Calculated properties

When N at the S position in O₂STeZr₂ (P2₁) (substitution level 1/4) is calculated with HSE06+D3(BJ), the calculated max. energy gap near EF is 1.733 eV, the calculated energy gap between occupied and unoccupied states is 0.137 eV, the total magnetic moment per cell is 1 μB and the largest local magnetic moment (spin contribution) is 0.222 μB.
We ran DFT (PBE) on a freestanding sheet of O₆PbSn₃Sr₂ and found that its mean distance to the closest neighbouring atom is 2.307 Å, its thickness d from the bottommost to the topmost atom is 2.279 Å, its a-axis length is 5.824 Å, its length of lattice vector b is 17.45 Å, its average bond length from Pb to its 4 closest atoms is 2.285 Å and its average bond length from Sr to its 4 closest atoms is 2.353 Å.
When O at the N position (5-fold site) in Mg₃N₃V (Cmcm) (substitution level 1/12) is calculated with DFT (PBEsol) (remark: doubtful: the moment doesn't fit the electron count, so bands are partly filled on this k-mesh), the calculated energy gap between occupied and unoccupied states is 0.000 eV.
When a freestanding sheet of ordered Hf₀.₅Zr₀.₅Se₂ (P2/c) (2-layer-thick film) is calculated with HSE06@PBE, the calculated energy gap is 1.30 eV.